r2SCAN meta-GGA run on SrMgAsF (P4/nmm, tetragonal) finished: rigidity modulus = 32 GPa, modulus of elasticity = 80 GPa
r2SCAN+rVV10 run on Zr₂₄P₈H (P2, monoclinic) finished: rigidity modulus = 71 GPa, modulus of elasticity = 182 GPa
r2SCAN meta-GGA run on HfZr₂N (C222₁, orthorhombic) finished: rigidity modulus = 72 GPa, modulus of elasticity = 186 GPa
GGA-PBEsol run on chalcopyrite CuAlTe₂ finished: rigidity modulus = 26 GPa, modulus of elasticity = 67 GPa
r2SCAN+rVV10 run on CuSnAsTe (R3m, rhombohedral) finished: rigidity modulus = 21 GPa, modulus of elasticity = 57 GPa
r2SCAN meta-GGA run on PdSc₈In₇F₄₈ (P1̄, triclinic) finished: rigidity modulus = 23 GPa, modulus of elasticity = 45 GPa
r2SCAN meta-GGA run on Sc₅Sb₄Te (Immm, orthorhombic) finished: rigidity modulus = 43 GPa, modulus of elasticity = 107 GPa
r2SCAN+rVV10 run on Ho₅BiTe₅ (C2/m, monoclinic) finished: rigidity modulus = 35 GPa, modulus of elasticity = 86 GPa
r2SCAN+rVV10 run on Ra11Sb10 (Immm) finished: rigidity modulus = 17 GPa, modulus of elasticity = 43 GPa
r2SCAN+U run on MnFe3O5 (Cmcm) finished: rigidity modulus = 64 GPa, modulus of elasticity = 172 GPa
r2SCAN+rVV10 run on Y₆C₂N (C2/m, monoclinic) finished: rigidity modulus = 32 GPa, modulus of elasticity = 83 GPa
r2SCAN meta-GGA run on Ag₂Cr₂O₇ (P1̄, triclinic) finished: rigidity modulus = 14 GPa, modulus of elasticity = 39 GPa
r2SCAN+rVV10 run on Sc₂MgHf (Pmm2, orthorhombic) finished: rigidity modulus = 27 GPa, modulus of elasticity = 72 GPa
r2SCAN meta-GGA run on CuPtPS₂ (Cmc2₁, orthorhombic) finished: rigidity modulus = 56 GPa, modulus of elasticity = 147 GPa
r2SCAN+U+rVV10 run on V₂O₂(OH)₃ (Cm, monoclinic) finished: rigidity modulus = 56 GPa, modulus of elasticity = 142 GPa
r2SCAN+rVV10 run on B3 AlP finished: rigidity modulus = 51 GPa, modulus of elasticity = 129 GPa